Simulation summary

Task: estimate the DD-PBE0 on HSE06 geometries result for Nᵢ in hexagonal GaN (charge +1, spin 1, about Cs symmetry, nucleus: Ga with 4 N at 1.90 to 1.96 Å, 1.96 Å from the atom with the most spin, mean of 3 alike).
Answer: ⁶⁹Ga nuclear quadrupole coupling eQV_zz/h 46.2 MHz and N↑ − N↓ in the atom's Voronoi cell 0.034 electrons

Q: What does PBEsol on HSE06 geometries give for an Al_{Ga}-Fᵢ pair in ZnGaInO₄ (space group P2/m, monoclinic) (Ga and Zn ordered in rows, charge 0, spin 1/2, about C1 symmetry, nucleus: Ga with 4 O at 1.83 to 1.87 Å, 1.83 Å from the atom with the most spin)?
A: The ⁶⁹Ga nuclear quadrupole coupling eQV_zz/h is -14.6 MHz and the N↑ − N↓ in the atom's Voronoi cell is -0.005 electrons.

Q: What does DD-PBE0 on HSE06 geometries give for F on O's site next to N on O's site in beta-Ga2O3 (space group C2/m) (charge +1, spin 1/2, on the O site with 3 Ga at a mean 1.91 Å and the O site with 3 Ga at a mean 1.87 Å, about C1 symmetry, nucleus: Ga with 3 O at 1.83 to 1.86 Å and 1 N at 1.90 Å, 1.9 Å from the atom with the most spin)?
A: The ⁶⁹Ga nuclear quadrupole coupling eQV_zz/h is 13.9 MHz and the N↑ − N↓ in the atom's Voronoi cell is -0.002 electrons.